Calculations on hexagonal RhCo6Pd (space group P-6m2) with r2SCAN yield a magnetization M of 1.54 μB/atom.

With HSE06, we obtain for tetragonal Pb3O4 ((100) in-plane biaxial strain of +2%) a computed energy gap of 2.05 eV. Measurements on unstrained Pb3O4 (red lead, P42/mbc) find a band gap of 2.25 eV.

With PET-MAD-S 1.6 (machine-learned potential), we obtain for tetragonal ZrTiPt10P2 (space group I4/mmm) an atomic volume of 15.6 Å3/atom.

Calculations on trigonal AlB2N2P (space group P3m1) (external pressure of 4 GPa) with HSE06 yield a computed energy gap of 0.90 eV.